Simulation summary

formula, system, theory, remark, activation barrier from the adsorbed reactant [eV]
reaction Ru(C6H6)(chd)* → Ru(cyclo[CH2CHCHCHCHCH])(C6H6)* + H* on Al-terminated RuAl(100), "chd: 1,3-cyclohexadiene", RPBE//rev-vdW-DF2, "the barrier may be too low, as DFT didn't follow the whole path; the reactant is unbound in this method, so this means little", 1.12